At the DD-r2SCAN level, the point defect Cl_O in cuprite (Cu2O) (spin state with total moment 1 μB for defect charge 0 and 0 μB for defect charge -1, metastable form of the defect at charge 0) (remark: it has rearranged away from the named sites; one charge is never the lowest (negative U); such values missed their lab check) shows a PL band width W(0 K) for electron capture by the 0 state of 0.13 eV and an emission bandwidth at 0 K for hole capture by a center of charge -1 of 0.13 eV. According to r2SCAN+rVV10, the etch step Cl(g) → Cl (on its neighbour Si), with none of the surface's bonds parted (the first reaction of Cl• near the Si-Si back bond of (*Si)2SiF2; once the site has reacted with 1 F2) on silicon (100)-(2×1) with a single fluorine on each dimer atom (periodic surface cell, 1.18 nm² in area) (remark: its electronic state is in doubt; the etchant has already bound at the start; the path was followed in a higher electronic state; the saddle may be that of another motion) has a vibrational zero-point correction to ΔE‡, relative to the first structure on the path of -0.03 eV. According to harmonic transition-state theory on rev-vdW-DF2, the reaction Ru(CH2CHCHCH2)(PhEt)* + O* → Ru(CH2CHCHCH)(PhEt)* + OH* on Ru(0001) precovered with 5.0 O per nm² (1.59 nm² cell, PhEt: ethylbenzene) (remark: this method missed its lab check on clean surfaces' barriers; a pose with a barely broken bond is lower; an adsorbed state may be short-lived; may be too fast, as any rise to the separated fragments isn't counted) has a log10(k_f/s⁻¹) at 200 °C, per site at unit coverages of -1.4, a log10(k_f/s⁻¹) at 300 °C, per site at unit coverages of 1.2 and a log10(k_f/s⁻¹) at 400 °C, per site at unit coverages of 3.1. According to r2SCAN+rVV10, an M-phase (P21/c) ZrO2 (-111) film with 6 layers of metal ions and vacuum on both sides (unpassivated, 44 Å² surface cell containing 2 Lu_Zr and 1 oxygen vacancy, dopants mid-slab) (remark: not checked against measurements) has a dopant-induced mean bond-vector change of cation layer 1 (counted from each surface and averaged over both faces) of 0.06 Å, a dopant-induced mean bond-vector change of cation layer 2 (counted from each surface and averaged over both faces) of 0.08 Å and a dopant-induced mean bond-vector change of cation layer 3 (counted from each surface and averaged over both faces) of 0.28 Å. At the HSE06 on r2SCAN+rVV10 geometries level, 2H-WS2 (P63/mmc) with 6.25% of the S atoms replaced by Se (2.3×10²¹ cm⁻³) (bulk layered material, ordered neutral dopants, lattice constants fixed at pristine r2SCAN+rVV10 values, SOC neglected) (remark: not checked against measurements) shows a ΔE_VBM (doped minus undoped, host cores aligned) of 0.003 eV, a remaining spectral weight at the top of the valence band of 100 %, a Se share of the VB edge of 1.6 %, a doping-induced conduction band edge shift (aligned at the host cores) of -0.030 eV, a spectral weight retained by the conduction band edge of 99 % and a Se character at the bottom of the conduction band of 3.5 %. According to RPBE//rev-vdW-DF2, an adlayer of EtCp on Al-terminated NiAl(100) (slab area 1.0 × 10⁻¹⁴ cm² per cell) (remark: not checked against measurements) has an adsorbate formation energy averaged over the layer, 1.0 nm⁻², with chemical potentials set by CH4(g) and H2(g) of 6.82 eV, an adsorbate formation energy averaged over the layer, 2.0 nm⁻², with chemical potentials set by CH4(g) and H2(g) of 7.10 eV, an adsorbate formation energy averaged over the layer, 3.0 nm⁻², with chemical potentials set by CH4(g) and H2(g) of 7.47 eV and an adsorbate formation energy averaged over the layer, 4.0 nm⁻², with chemical potentials set by CH4(g) and H2(g) of 8.08 eV. According to r2SCAN on HSE06 geometries, the v_Ge–v_O complex in alpha-quartz GeO2 (charge +1, spin 1/2, about C1 symmetry, nucleus: Ge with 4 O at 1.74 to 1.75 Å, 4.42 Å from the atom with the most spin) (remark: the isotropic part lacks core polarization) has an isotropic ⁷³Ge hyperfine constant of 1.22 MHz and a b(⁷³Ge) (hyperfine tensor with A∥ = a + 2b) of -0.02 MHz. According to r2SCAN, an O atom (bonded to 3 In and 1 Zn at 1.95 to 2.22 Å) in amorphous In-Ga-Zn oxide (In:Ga:Zn = 2:1:1) (defect-free, quenched sample 8) (remark: such values missed their lab check; a learned potential made the glass) has a C_Q (e²qQ/h) of ¹⁷O of -3.02 MHz and an asymmetry η_Q of the quadrupole coupling tensor of 0.71. According to binary-encounter-Bethe (BEB) theory on G0W0 levels//ωB97X-D3(BJ), gaseous Mn(OH)(CO)3 (name: tricarbonyl(hydroxo)manganese) (remark: not checked against measurements) has a total cross section for ionization by electron impact at 10 eV of 0.229 Å², a total cross section for ionization by electron impact at 12 eV of 0.649 Å², a total cross section for ionization by electron impact at 15 eV of 1.54 Å², a total cross section for ionization by electron impact at 20 eV of 4.03 Å², a total cross section for ionization by electron impact at 30 eV of 8.52 Å² and a total cross section for ionization by electron impact at 50 eV of 12.9 Å². At the rev-vdW-DF2 level, the band of the antisymmetric deformation of CH3 bonded to three Mo (mixed with the umbrella of CH3 bonded to three Mo; the lower in wavenumber of 2 such; one mode per cell) at the reacting site after the step NMe2* → NMe* + CH3* (earlier: NMe2 is adsorbed alone) on clean Mo(110) surface (computational cell 1.1 nm² in area) (remark: not checked against measurements; the product may have lower forms) shows an infrared intensity I_⊥ (per cell, field perpendicular to the surface plane) of 4.7 km/mol. According to r2SCAN + Kubo-Greenwood on PBEsol geometries, randomly distributed O interstitials in Ni3Al (Pm-3m, #221) (2.9 per 100 host sites, ferromagnetic initial configuration, static lattice, directionally averaged, two-current model) (remark: not checked against measurements; spin mixing could raise it; any ferromagnetism of this host is weak, and may not be real; this functional tends to overestimate metals' moments) has a ρ_0 of 81.4 μΩ-cm and a specific residual resistivity of the defects ρ_0/c of 28 μΩ cm per % of sites. At the r2SCAN+rVV10 level, the band of the antisymmetric deformation of CH3 bonded to Si (6 modes per cell) at the reacting site before the step O-SiMe3* + BCl3 → O-BCl2* + SiMe3Cl (earlier: SiMe3(NMe2) binds at O-H and loses NMe2 as HNMe2) on low-cristobalite SiO2(101) (single-silanol coverage: 4.9 nm⁻²) (computational cell 1.6 nm² in area) (remark: such values missed their lab check in r2SCAN+rVV10) shows a minimum harmonic wavenumber among the band's modes of 1434 cm-1, an ω_harm (highest mode of the band) of 1465 cm-1, an ω_harm for an E-field along the surface normal of 1460 cm-1 and a band position (harmonic, electric vector parallel to the surface) of 1449 cm-1.